DFT results

| Formula | Space group | Functional | Result |
|---|---|---|---|
| Cs5GdTe4 | I-4 | DFT-PBE | crystal density 3.44 g/cc; signed distance to the hull of all other phases (positive above) 53 meV per atom; cohesive energy per atom 2.83 eV atom⁻¹ |
| rhombohedral potassium tetraselenoantimonate (K$_3$SbSe$_4$) | R3c | r²SCAN+rVV10 | crystal density 3.66 g/cc; signed distance to the hull of all other phases (positive above) -30 meV per atom; cohesive energy per atom 3.07 eV atom⁻¹ |
| tetragonal LuZrSn$_4$ | I4$_1$md | DFT-r2SCAN | crystal density 8.54 g/cc; signed distance to the hull of all other phases (positive above) 7 meV per atom; cohesive energy per atom 4.31 eV atom⁻¹; total DOS at the Fermi energy 0.33 per eV per atom |
| orthorhombic LiLaO$_2$ | Pnma | DFT-PBE | crystal density 4.97 g/cc; signed distance to the hull of all other phases (positive above) 21 meV per atom; cohesive energy per atom 5.83 eV atom⁻¹ |